crystal  case  functional  remark  result
gaseous InMe3(thf)  name: trimethyl(tetrahydrofuran)indium  G0W0@ωB97X-D3(BJ)//ωB97X-D3(BJ)  not checked against measurements  binding energy of occupied level 8 counted down from the HOMO, degenerate levels counted once 13.2 eV; binding energy of occupied level 9 counted down from the HOMO, degenerate levels counted once 13.5 eV; binding energy of occupied level 10 counted down from the HOMO, degenerate levels counted once 14.8 eV; binding energy of occupied level 11 counted down from the HOMO, degenerate levels counted once 15.3 eV; binding energy of occupied level 12 counted down from the HOMO, degenerate levels counted once 16.2 eV; binding energy of occupied level 13 counted down from the HOMO, degenerate levels counted once 17.3 eV
gaseous SnCp2  name: bis(cyclopentadienyl)tin  G0W0@ωB97X-D3(BJ)//ωB97X-D3(BJ)  not checked against measurements  binding energy of occupied level 8 counted down from the HOMO, degenerate levels counted once 15.2 eV; binding energy of occupied level 9 counted down from the HOMO, degenerate levels counted once 17.2 eV; binding energy of occupied level 10 counted down from the HOMO, degenerate levels counted once 17.7 eV; binding energy of occupied level 11 counted down from the HOMO, degenerate levels counted once 22.1 eV; binding energy of occupied level 12 counted down from the HOMO, degenerate levels counted once 26.5 eV
gaseous Te(NMe2)(OH)  name: (dimethylamido)(hydroxo)tellurium  G0W0@ωB97X-D3(BJ)//ωB97X-D3(BJ)  not checked against measurements  binding energy of occupied level 8 counted down from the HOMO, degenerate levels counted once 15.2 eV; binding energy of occupied level 9 counted down from the HOMO, degenerate levels counted once 15.5 eV; binding energy of occupied level 10 counted down from the HOMO, degenerate levels counted once 15.8 eV; binding energy of occupied level 11 counted down from the HOMO, degenerate levels counted once 16.4 eV; binding energy of occupied level 12 counted down from the HOMO, degenerate levels counted once 19.1 eV; binding energy of occupied level 13 counted down from the HOMO, degenerate levels counted once 21.3 eV
gaseous Ga(CH2Ph)Cl2  name: (benzyl)dichlorogallium  G0W0@ωB97X-D3(BJ)//ωB97X-D3(BJ)  not checked against measurements  binding energy of occupied level 8 counted down from the HOMO, degenerate levels counted once 12.8 eV; binding energy of occupied level 9 counted down from the HOMO, degenerate levels counted once 13.3 eV; binding energy of occupied level 10 counted down from the HOMO, degenerate levels counted once 14.1 eV; binding energy of occupied level 11 counted down from the HOMO, degenerate levels counted once 14.4 eV; binding energy of occupied level 12 counted down from the HOMO, degenerate levels counted once 14.7 eV; binding energy of occupied level 13 counted down from the HOMO, degenerate levels counted once 15.6 eV
gaseous GaMe2(OiPr)  name: isopropoxodimethylgallium  G0W0@ωB97X-D3(BJ)//ωB97X-D3(BJ)  not checked against measurements  binding energy of occupied level 8 counted down from the HOMO, degenerate levels counted once 13.8 eV; binding energy of occupied level 9 counted down from the HOMO, degenerate levels counted once 14.1 eV; binding energy of occupied level 10 counted down from the HOMO, degenerate levels counted once 14.7 eV; binding energy of occupied level 11 counted down from the HOMO, degenerate levels counted once 15.2 eV; binding energy of occupied level 12 counted down from the HOMO, degenerate levels counted once 16.3 eV; binding energy of occupied level 13 counted down from the HOMO, degenerate levels counted once 18.9 eV
gaseous TeOF2  name: difluorooxotellurium  G0W0@ωB97X-D3(BJ)//ωB97X-D3(BJ)  not checked against measurements  binding energy of occupied level 8 counted down from the HOMO, degenerate levels counted once 16.8 eV; binding energy of occupied level 9 counted down from the HOMO, degenerate levels counted once 17.5 eV; binding energy of occupied level 10 counted down from the HOMO, degenerate levels counted once 21.4 eV; binding energy of occupied level 11 counted down from the HOMO, degenerate levels counted once 29.8 eV; binding energy of occupied level 12 counted down from the HOMO, degenerate levels counted once 37.2 eV
gaseous Ca(allyl)2  name: bis(allyl)calcium  G0W0@ωB97X-D3(BJ)//ωB97X-D3(BJ)  not checked against measurements  binding energy of occupied level 8 counted down from the HOMO, degenerate levels counted once 18.2 eV; binding energy of occupied level 9 counted down from the HOMO, degenerate levels counted once 21.2 eV; binding energy of occupied level 10 counted down from the HOMO, degenerate levels counted once 24.7 eV
gaseous ZnCl2(NHMe2)  name: dichloro(dimethylamine)zinc  G0W0@ωB97X-D3(BJ)//ωB97X-D3(BJ)  not checked against measurements  binding energy of occupied level 8 counted down from the HOMO, degenerate levels counted once 15.3 eV; binding energy of occupied level 9 counted down from the HOMO, degenerate levels counted once 16.5 eV; binding energy of occupied level 10 counted down from the HOMO, degenerate levels counted once 16.9 eV; binding energy of occupied level 11 counted down from the HOMO, degenerate levels counted once 17.3 eV; binding energy of occupied level 12 counted down from the HOMO, degenerate levels counted once 17.4 eV; binding energy of occupied level 13 counted down from the HOMO, degenerate levels counted once 17.7 eV
gaseous SnBrI  name: bromoiodotin  G0W0@ωB97X-D3(BJ)//ωB97X-D3(BJ)  not checked against measurements  binding energy of occupied level 8 counted down from the HOMO, degenerate levels counted once 23.7 eV
gaseous SnMe3(NSi2H6)  name: (disilylamido)trimethyltin  G0W0@ωB97X-D3(BJ)//ωB97X-D3(BJ)  not checked against measurements  binding energy of occupied level 8 counted down from the HOMO, degenerate levels counted once 13.0 eV; binding energy of occupied level 9 counted down from the HOMO, degenerate levels counted once 13.2 eV; binding energy of occupied level 10 counted down from the HOMO, degenerate levels counted once 14.1 eV; binding energy of occupied level 11 counted down from the HOMO, degenerate levels counted once 14.5 eV; binding energy of occupied level 12 counted down from the HOMO, degenerate levels counted once 15.5 eV; binding energy of occupied level 13 counted down from the HOMO, degenerate levels counted once 17.0 eV